DFT results

| formula | space group | system | method | remark | result |
|---|---|---|---|---|---|
| zircon-type ZrSiO4 | - | H–H complex (H_{i}–H_{i}), charge 0, C2 symmetry, local vibrational mode: the highest of 2, mainly a stretch of H-H | r²SCAN | - | deuterium isotope shift of the vibrational frequency in the harmonic approximation (both defect H atoms replaced by D) -1297.1 cm-1; ratio of harmonic wavenumbers before and after replacing both H atoms in the defect with deuterium 1.414 |
| tetragonal P4mm BaTiO3(001) ferroelectric capacitor with Pt(001) electrodes under short-circuit boundary conditions | - | 17 cation planes thick, ending in BaO, fcc Pt strained to fit the film, abrupt single-domain model, with Ca in place of all the outermost cations at its top interface, polarized away from the top interface, reached by spontaneous reversal from the opposite polarity | RPBE on r²SCAN+rVV10 geometries | the same calculation in HSE06 missed its lab check | conduction-band offset from the electrode Fermi level (P away from the interface) 0.81 eV; electron barrier Φ_e at the interface with positive bound polarization charge 1.00 eV; hole injection barrier at the electrode from which the polarization points away 1.10 eV; p-type SBH (polarization into the interface) 0.92 eV |
| reaction Cu(P(CH3)3)(acac)* → Cu(acac)* + P(CH3)3* on Al-terminated θ-CuAl2(001) precovered with 2.7 CH3CH(CH2)CH3 per nm² | - | 1.83 nm² cell, acac: acetylacetonate | harmonic transition-state theory on optB88-vdW//rev-vdW-DF2 | the same calculation in rev-vdW-DF2 missed its lab check on clean surfaces' barriers; the surface itself rearranges; a bond is so stretched that an adsorbate may be little more than its pieces; the layer rearranges into a higher form than its reference, and a lower one may exist; an adsorbed state may be short-lived; it may split as it lands; the saddle has no imaginary mode on a rigid slab; the search may have missed a lower arrangement of the layer; may be too fast, as any rise to the separated fragments isn't counted; further bonds break past the saddle | decadic logarithm of the forward rate coefficient in s⁻¹ at 200 °C 3.0; decadic logarithm of the forward rate coefficient in s⁻¹ at 300 °C 4.7; decadic logarithm of the forward rate coefficient in s⁻¹ at 400 °C 5.8 |
| hydrogen-free a-SiOC containing 9 at.% carbon (Si42C10O64 cell) | - | reaction Si-O + H2S → Si-SH + H-O of one molecule with one Si-O bond, in the product state for one 1.68 Å bond selected for its low-energy transition state, attacked Si coordinated to 3 O and 1 C, leaving O to 2 Si at 125° to that bond | r²SCAN+rVV10 | the glass is a bond-switching model | q_Bader(attacked Si) 2.96 e; Bader charge on the leaving O atom -1.48 e; partial charge (Bader) on the molecule's S -0.62 e; partial charge (Bader) on the transferred H 0.63 e |
| Cu on Rh(111)-supported pseudomorphic bilayer Co (one adatom) | - | - | transition-state theory on RPBE with PBEsol's prefactor | not checked against measurements; the adatom is metastable, as it's lower once it enters or rearranges the surface; the added element's arrangement is assumed; only a scale, as the barrier is under 3 kT | surface-diffusion hop rate per path, lowest-barrier direction, 25 °C 1.4e+11 s⁻¹; surface-diffusion hop rate per path, lowest-barrier direction, 100 °C 2.5e+11 s⁻¹; surface-diffusion hop rate per path, lowest-barrier direction, 250 °C 4.8e+11 s⁻¹; surface-diffusion hop rate per path, lowest-barrier direction, 400 °C 6.8e+11 s⁻¹ |
| cubic Y2O3 | Ia-3 | Al on Y's site next to Zr on Y's site, charge 0, spin 1/2, on the Y site with 6 O at a mean 2.28 Å and the Y site with 6 O at a mean 2.28 Å, about C1 symmetry, nucleus: Y with 6 O at 2.24 to 2.42 Å, with the most spin | HSE06 | hardly checked against measurements for such a metal; the orbital term is left out, and may be large; the isotropic part lacks core polarization | ⁸⁹Y isotropic hyperfine coupling constant -50.1 MHz; Y-89 axial HFCC b (A∥ = a_iso + 2b) -4.33 MHz |
| α-AlF3(11-20) | - | reaction Al* + 3 F* + HBr(g) → Al vacancy + AlF2Br(g) + HF(g) at a top Al atom (originally bonded to 5 F), surface unit cell of 1.39 nm² | RPBE//r²SCAN+rVV10 | r2SCAN+rVV10 missed its lab check on which materials etch | overall reaction energy, normalised to the number of atoms removed 2.42 eV |
| O-precovered Ru(0001) (0.25 ML, hcp sites, 2×2) | - | O atom (bonded to C and Si) of intact adsorbed Si(nPr)(OMe)3, at a coverage of 0.57/nm² | r²SCAN ΔSCF on r²SCAN+rVV10 geometries | not checked against measurements | core-level O 1s binding-energy shift (relative to O bonded to C and Si in gaseous Si(nPr)(OMe)3, after adding the adsorbate-free surface's work function) 0.14 eV; initial-state part of the O 1s shift (relative to O bonded to C and Si in gaseous Si(nPr)(OMe)3, after adding the adsorbate-free surface's work function) 1.63 eV; final-state (screening) part of the O 1s shift (relative to O bonded to C and Si in gaseous Si(nPr)(OMe)3, after adding the adsorbate-free surface's work function) -1.49 eV |
| HfF4(100) | - | reaction Hf* + 4 F* + 2 CH3CN(g) → Hf vacancy + HfF4(CH3CN)2(g) at a top Hf atom (originally bonded to 6 F), 1.52 nm² cell | r²SCAN+rVV10 | not checked against measurements | overall reaction energy, normalised to the number of atoms removed 2.25 eV |
| AuAl2 | Fm-3m | He migration by the interstitial mechanism, on the way He takes a site of Al and pushes that atom out, under 1 bar of He, as if the solution stayed dilute and no compound formed | RPBE + harmonic transition-state theory on rescaled r²SCAN geometries and vibrations | not checked against measurements | base-10 logarithm of the permeability in atoms per meter per second at 100 °C -28.4; base-10 logarithm of the permeability in atoms per meter per second at 400 °C -8.3; base-10 logarithm of the permeability in atoms per meter per second at 800 °C 1.1 |
| Pt on Mo's site in free-standing monolayer 2H-MoSe2 | - | - | r²SCAN+rVV10 | such values missed their lab check | charge-state transition level (+1/0) referenced to the VBM 0.19 eV |
| amorphous indium gallium zinc oxide with an atomic ratio of In:Ga:Zn = 5:1:6 | - | mean spectrum of 56 random O atoms, undefected, smeared by 1 eV, with the energy correction that puts the ZnO peak at its measured position | r²SCAN with a full core hole | such values missed their lab check; a learned potential made the glass | oxygen K-edge XAS onset (0.25 Mb cross-section threshold) 531.65 eV; spectral centroid E_c of the oxygen K-edge absorption in the range 528 to 548 eV 538.41 eV; O K-edge XAS peak position (1st of 2 peaks) 534.0 eV; O K-edge absorption peak energy (2nd of 2 peaks) 537.5 eV |
| the aqueous reaction H3PO4 + Ge(GeH3)3(OGeH3) → P(O)(OH)2(OGe(GeH3)3) + GeH3(OH) | - | undissociated molecules at 1 mol/L in pure water, no explicit solvent | ωB97M-V/SMD//B3LYP-D4 | checked against only a few measurements | change in Gibbs energy on reaction at 25 °C -22.3 kJ/mol; E_el(products) − E_el(reactants) -27.6 kJ/mol |
| HCOOH* → HCOO* + H* on Ir(111) precovered with 2.9 CH2CHCH2/nm² | - | 1.03 nm² surface supercell | harmonic transition-state theory on optB88-vdW//rev-vdW-DF2 | the same calculation in rev-vdW-DF2 missed its lab check on clean surfaces' barriers | decadic logarithm of the forward rate coefficient in s⁻¹ at 200 °C 12.5; decadic logarithm of the forward rate coefficient in s⁻¹ at 300 °C 12.6; decadic logarithm of the forward rate coefficient in s⁻¹ at 400 °C 12.6; base-10 logarithm of the per-site reverse rate constant in s⁻¹ at 300 °C and unit coverages 7.1 |
| Re | P63/mmc | free-standing 1.78 nm thick (0001) film, 8 atomic layers | RPBE on rescaled r²SCAN geometries | - | Fermi-level DOS per atom 0.592 states/(eV atom) |
| second intermediate in the aqueous oxidation of the Ge-Ge bond of GeH2(OH)-GeH3 (a cluster model of germanium) by H2SO5 | - | 3 further explicit waters, etchant at 1 mol/L, its parts already together, multistep oxidation; at this point: adduct | B3LYP-D4/C-PCM | - | Ge(central)–Ge(leaving) bond length 2.433 Å |